| Formula | Symmetry | Method | m_e* (DOS) [mₑ] | Effective density of states for electrons at T = 300 K [cm^-3] | Energy difference between the first and second conduction bands [eV] | m_h [mₑ] | Hole density-of-states effective mass [mₑ] | VB effective density of states at 300 K [cm^-3] |
|---|---|---|---|---|---|---|---|---|
| RbSm2CuSe4 | Cmcm | r2SCAN+rVV10 | 0.82 | 1.9e+19 | 0.00 | 0.79 | 0.92 | 2.2e+19 |